DFT results

crystal; case; functional; remark; result
a-Al2O3 with a surface OH coverage of 7.2 per nm²; "MoO2Cl2 adsorbed on a full inhibitor layer of pivalic acid (bound by tBuCOOH + OH* → C5H9O2* + H2O; 3.6 per nm²), in-plane cell area 1.11 nm², pressure of the gas 10 Pa"; transition-state theory on optB88-vdW//r2SCAN+rVV10; "not checked against measurements; one patch of a glass that a learned potential made; the slab has a lower form; with estimated vibrations"; log10 of the equilibrium fractional coverage by the intact molecule, ignoring reactions (400 °C) -10.3
clean Ru(0001) surface; "HfCl4 adsorbed on a full inhibitor layer of hexanethiol (bound by HexSH → C6H13S* + ½ H2; 5.7 per nm²), in-plane cell area 1.57 nm², pressure of the gas 10 Pa"; transition-state theory on optB88-vdW//r2SCAN+rVV10; "not checked against measurements; with estimated vibrations"; log10 of the equilibrium fractional coverage by the intact molecule, ignoring reactions (250 °C) -9.6
a-SiO2 with a surface OH coverage of 4.1 per nm²; "tetrakis(ethylmethylamido)hafnium adsorbed on a full inhibitor layer of acetic acid (bound by AcOH + OH* → C2H3O2* + H2O; 3.4 per nm²), in-plane cell area 1.45 nm², pressure of the gas 10 Pa"; transition-state theory on rev-vdW-DF2//r2SCAN+rVV10; "not checked against measurements; one patch of a glass that a learned potential made; the slab has a lower form; with estimated vibrations"; log10 of the equilibrium fractional coverage by the intact molecule, ignoring reactions (250 °C) -13.6
clean TiN(100); "tricarbonyl(trimethylenemethane)ruthenium adsorbed on a full inhibitor layer of bis(dimethylamino)dimethylsilane (bound by SiMe2(NMe2)2 → SiC4H12N* + C2H6N*; 1.1 per nm²), less one molecule per cell,, in-plane cell area 1.78 nm², pressure of the gas 10 Pa"; transition-state theory on optB88-vdW//r2SCAN+rVV10; "not checked against measurements; its electronic state is in doubt; the adsorbed precursor has a lower state, perhaps behind a barrier; with estimated vibrations"; log10 of the equilibrium fractional coverage by the intact molecule, ignoring reactions (250 °C) -6.2